| crystal | space group | case | theory | remark | result |
|---|---|---|---|---|---|
| Co2TiSi | Pnma | (210) surface | r2SCAN meta-GGA | - | surface energy 2.04 J/m² |
| CaMnAl₂O₆ | No. 14 | - | r2SCAN+U | - | density 4.17 g/cm³; energy above competing phases 24 meV/atom |
| Mg₅Ni₂O₈ | No. 139 | - | r2SCAN+U | - | net magnetic moment 0.23 μB per atom |
| Sc₂Co₂Pd₂CdIn | No. 99 | (112) surface | r2SCAN meta-GGA | - | surface energy 1.48 J/m² |
| LiCu₅V₂O₈ | No. 111 | (112) surface | r2SCAN+U+rVV10 | - | surface energy 0.76 J/m² |
| SiAs₂Te₄ | No. 166 | - | optB86b-vdW | - | density 6.09 g/cm³; energy above competing phases 67 meV/atom; states at Fermi level 0.04 per eV per atom |
| Sc₅Si₂Bi₂ | No. 64 | - | r2SCAN+rVV10 | - | formation energy -0.87 eV per atom |
| Na₄NbO₅ | No. 15 | start: HSE06 | DFT (HSE06) | - | band gap of the HSE06 run from which G0W0 starts 1.92 eV |
| Ta12Mn12C5 | Imm2 | - | r2SCAN meta-GGA | - | volume 13.7 Å³ per atom |
| La2Ni2Te5 | Pbam | - | r2SCAN+rVV10 | - | formation energy -1.01 eV per atom |
| Ti₃Ru₂Ir₃Si₂O₂₀ | No. 65 | - | r2SCAN+U | - | formation energy -2.13 eV per atom |
| Na₅RuO₄ | No. 12 | - | the spin-polarised Bethe-Salpeter equation (on G0W0's levels from HSE06) | - | energy of the lowest d-d exciton by the Bethe-Salpeter equation 1.56 eV |
| SrHfPtAu₂ | No. 156 | - | r2SCAN meta-GGA | - | volume 22.6 Å³ per atom |
| Ti₃O₂ | No. 139 | - | r2SCAN+U | - | largest atomic moment 0.96 μB; magnetisation 0.00 T; lead of parallel spins over the best other order -211.4 meV per magnetic atom |
| MgCoC | No. 10 | - | r2SCAN meta-GGA | - | density 3.54 g/cm³; energy above competing phases 69 meV/atom; cohesive energy 4.61 eV/atom; states at Fermi level 0.42 per eV per atom |
| Mg₄MnBi₂Te₂ | No. 156 | - | HSE06 hybrid DFT | - | computed band gap 1.02 eV |
| ZnVN₂ | No. 122 | j: 0.2, double counting: fixed, bands: pbesol, kelvin: 600 | PBEsol+DMFT at 600 K with J = 0.2 eV and a fixed double counting | - | magnetic ions' share of the states at the poorer edge of the gap by DMFT, taken as 0 if there is no gap or a wide band sets it 0.00 % |
| Fe₅B₃ | No. 140 | - | r2SCAN+DMFT at 600 K with a fixed double counting, paramagnetic | - | paramagnet's gap by DMFT 0.0 eV |
| Cs₂KFeF₆ double perovskite | - | - | r2SCAN+U | the magnetic order is undecided | largest atomic moment 4.10 μB; magnetisation 0.32 T; lead of parallel spins over the best other order 0.0 meV per magnetic atom |
| MgCo₂S₄ (magnesium cobalt sulfide) | No. 227 | - | r2SCAN meta-GGA | - | volume 16.6 Å³ per atom |
| BaZn₂MoN₄ | No. 152 | - | r2SCAN meta-GGA | - | density 6.07 g/cm³; cohesive energy 4.31 eV/atom |
| LiSrP | P63/mmc | - | DD-RSH-CAM with spin-orbit coupling | - | computed excess of the least direct gap over the band gap by DD-RSH-CAM 0.07 eV |
| MnNb2N3 | Pca21 | - | r2SCAN meta-GGA | - | formation energy -1.02 eV per atom |
| Ge₂SiS₆ | No. 15 | - | r2SCAN+rVV10 | - | density 2.78 g/cm³; cohesive energy 4.00 eV/atom |
| Be₃Al₆GeSi₂N₁₂ | No. 7 | - | r2SCAN meta-GGA | - | volume 9.5 Å³ per atom |
| Sr₃MgIrO₆ | No. 167 | - | r2SCAN meta-GGA | - | computed band gap 0.08 eV |
| Pa | Pm-3n | - | r2SCAN meta-GGA | - | formation energy 0.06 eV per atom |
| Sr₂ScO₃ | No. 107 | - | r2SCAN meta-GGA | - | shear modulus 47 GPa; Young's modulus 120 GPa |
| FeIn₂SiSe₆ | No. 5 | - | r2SCAN+rVV10 | - | volume 26.5 Å³ per atom |
| ZrP₂S₆ | No. 84 | - | G0W0 with the Bethe-Salpeter equation (from r2SCAN) | - | energy of the lowest direct exciton by G0W0 and the Bethe-Salpeter equation 2.86 eV; computed binding energy of the exciton that the optical gap counts 0.40 eV |
| BaBiCuF₇ | No. 13 | - | r2SCAN meta-GGA | - | volume 14.5 Å³ per atom |
| Mn₂PdPt | No. 65 | - | r2SCAN meta-GGA | - | shear modulus 85 GPa; Young's modulus 217 GPa |